First-principles data

Cu3SbS4 [P-43m, cubic], biaxially strained by -3% in the (110) plane, cell otherwise fixed by SOGGA → calculated band gap 0.00 eV [expt.: unstrained Cu3SbS4 (famatinite, I-42m): band gap = 0.74 eV (298 K)]
CaYSe2 (calcium yttrium selenide) [P4/mmm, tetragonal] by AM05 → formation energy -1.98 eV/atom
MnFe3 intermetallic [P63/mmc, hexagonal] by PET-OMat-S (machine-learned potential) → shear modulus (Hill average) 141.6 GPa, Young's modulus (Hill average) 334.9 GPa, elastic constant C11 386.7 GPa, elastic constant C12 98.24 GPa, elastic constant C13 55.24 GPa, elastic constant C33 392.9 GPa
Ru2AgSn4 intermetallic [R-3m, rhombohedral] by PBEsol → volume 20.8 Å³/atom